First-principles data

With r2SCAN with HSE06's edges, we obtain for monoclinic Sr$_{2}$YNbO$_{6}$ (P2$_{1}$/c) an n-SBH for contact with Al(001) (r2SCAN, VBM and CBM from HSE06) of 0.57 eV and a Φ$_{Bp}$ at the Al(001) contact (r2SCAN, HSE06 band edges) of 4.33 eV.